Calculated properties

Task: estimate the PBE result for BaCa₂PAs [P4mm, No. 99].
Answer: bulk modulus K 28 GPa

Q: What does HSE06@PBE give for a sheet of GeSb₂Se₂Te₂ (uniaxial strain of +1.5% parallel to the shortest primitive vector)?
A: The calculated lowest direct bandgap is 0.976 eV.

Task: estimate the HSE06@PBE result for GeBi₄Te₇ [P3̄m1, No. 164].
Answer: calculated lowest direct bandgap 0.677 eV
Experimentally, it has a band gap of 0.21 eV (electrical resistivity).

Q: What does r2SCAN give for CoPt2Si6 [I4/mmm] (+6.75% shear strain between [100] and [001])?
A: The calculated energy band gap is 0.0 eV.